Computed values

w-AlN, sulfur-on-nitrogen substitution complexed with a titanium-on-aluminum substitution, net charge +1, electron spin 1/2, roughly Cs local symmetry; r²SCAN on HSE06 geometries; total spin population on the Al atoms 0.08 electrons; total spin population on the N atoms 0.09 electrons; total spin population on the S atoms 0.03 electrons; total spin population on the Ti atoms 0.81 electrons
alpha-Al2O3, zinc-on-aluminum substitution complexed with a hydrogen interstitial defect, defect charge -1, electron spin 1/2, point symmetry ~C3; DD-PBE0 on HSE06 geometries (remark: this charge is never the stable one); total spin population on the Al atoms 0.00 electrons; total spin population on the H atoms 0.65 electrons; total spin population on the O atoms 0.33 electrons; total spin population on the Zn atoms 0.03 electrons